Crystal, Symmetry, Case, Method, Energy relative to the unstrained cell [meV/atom], "Uniaxial stress, positive in tension [GPa]"
Ba2ZrTiO6, P4/mmm, -0.75% uniaxial strain along [110], DFT (PBEsol), 0.656, -1.954
ordered Ga2P0.5Sb0.5Bi, No. 121, +1.5% [001] uniaxial strain, DFT (PBEsol), 0.967, 0.822
Ca3AsPO8, No. 160, +1% [11-20] uniaxial strain, PET-OMAD-S (machine-learned potential), 0.048, 0.746
anhydrite (CaSO4), No. 63, -0.8% [100] uniaxial strain, DFT (PBEsol), 0.446, -0.998